1. α-cristobalite SiO2(101) surface with 4.9 single silanol groups per nm², band of the rock of SiH2 bonded to I and O (mixed with the twist of SiH2 bonded to I and O; skeletal bend at SiH2 bonded to I and O; one mode per cell) at the reacting site after the step O-H* + SiH2I2 → O-SiH2I* + HI, 1.6 nm² per periodic cell: DFT (PBEsol) (remark: not checked against measurements; the product may have lower forms; rough, from few k-points) total in-plane IR intensity per cell (both components added) 18 km/mol
2. otherwise H-terminated Si(001)-2×1, band of the B-Cl stretch of Cl bonded to B (mixed with the Si-B stretch of B bonded to two Cl and Si; one mode per cell) at the reacting site after the step BCl3(g) → BCl2* + Cl* (at the two atoms of one dimer (bare Si and bare Si)), 2.4 nm² per periodic cell: rev-vdW-DF2 (remark: not checked against measurements; the product may have lower forms) IR intensity per cell with the field normal to the surface 38 km/mol